{"compound": "a shorted capacitor of tetragonal (P4mm) BaTiO3 (001) between Pt(001) electrodes", "system": "17 cation planes thick, ending in TiO2, fcc Pt strained to fit the film, abrupt single-domain model, with Sn in place of all the outermost cations at its top interface, polarized toward the top interface, planes counted from the interface that the polarization points away from", "method": "r2SCAN+rVV10", "remark": "not checked against measurements", "layer-projected DOS at the Fermi energy, cation layer 1 [per eV per cation]": 0.11, "layer-projected DOS at the Fermi energy, cation layer 2 [per eV per cation]": 0.0076, "layer-projected DOS at the Fermi energy, cation layer 3 [per eV per cation]": 0.0047, "layer-projected DOS at the Fermi energy, cation layer 4 [per eV per cation]": 0.00013, "layer-projected DOS at the Fermi energy, cation layer 5 [per eV per cation]": 0.00013, "layer-projected DOS at the Fermi energy, cation layer 6 [per eV per cation]": 2.4e-06}
{"compound": "a shorted capacitor of tetragonal (P4mm) BaTiO3 (001) on SrO-ended SrRuO3(001) and under Al(001)", "system": "17 cation planes thick, ending in TiO2, cubic perovskite SrRuO3 and fcc Al strained to fit the film, abrupt single-domain model, polarized away from the top interface, planes counted from the interface that the polarization points away from", "method": "r2SCAN+rVV10", "remark": "not checked against measurements; an electrode reconstructed", "layer-projected DOS at the Fermi energy, cation layer 1 [per eV per cation]": 0.65, "layer-projected DOS at the Fermi energy, cation layer 2 [per eV per cation]": 0.0084, "layer-projected DOS at the Fermi energy, cation layer 3 [per eV per cation]": 0.46, "layer-projected DOS at the Fermi energy, cation layer 4 [per eV per cation]": 0.0043, "layer-projected DOS at the Fermi energy, cation layer 5 [per eV per cation]": 0.23, "layer-projected DOS at the Fermi energy, cation layer 6 [per eV per cation]": 0.0022}
{"compound": "ferroelectric o-phase (Pca21) Hf₀.₅Zr₀.₅O₂ (111) layer between two grounded Ru (0001) contacts", "system": "6 cation planes thick, ordered alloy, hcp Ru strained to fit the film, abrupt single-domain model, polarization counted from cubic fluorite, with Mo in place of the metal of the electrode's first plane at its top interface, polarized away from the top interface, planes counted from the interface that the polarization points away from", "method": "r2SCAN+rVV10", "remark": "not checked against measurements", "layer-projected DOS at the Fermi energy, cation layer 1 [per eV per cation]": 0.090, "layer-projected DOS at the Fermi energy, cation layer 2 [per eV per cation]": 0.0044, "layer-projected DOS at the Fermi energy, cation layer 3 [per eV per cation]": 0.00024, "layer-projected DOS at the Fermi energy, cation layer 4 [per eV per cation]": 0.00035, "layer-projected DOS at the Fermi energy, cation layer 5 [per eV per cation]": 0.0063, "layer-projected DOS at the Fermi energy, cation layer 6 [per eV per cation]": 0.13}
{"compound": "ferroelectric o-phase (Pca21) ZrO₂ (001) layer between two grounded W (110) contacts", "system": "8 cation planes thick, bcc W strained to fit the film, abrupt single-domain model, polarization counted from cubic fluorite, with 1/2 O removed for each outermost cation at its top interface, polarized toward the top interface, planes counted from the interface that the polarization points away from", "method": "r2SCAN+rVV10", "remark": "not checked against measurements", "layer-projected DOS at the Fermi energy, cation layer 1 [per eV per cation]": 0.10, "layer-projected DOS at the Fermi energy, cation layer 2 [per eV per cation]": 0.0064, "layer-projected DOS at the Fermi energy, cation layer 3 [per eV per cation]": 0.00033, "layer-projected DOS at the Fermi energy, cation layer 4 [per eV per cation]": 3.3e-05, "layer-projected DOS at the Fermi energy, cation layer 5 [per eV per cation]": 0.00011, "layer-projected DOS at the Fermi energy, cation layer 6 [per eV per cation]": 0.0016}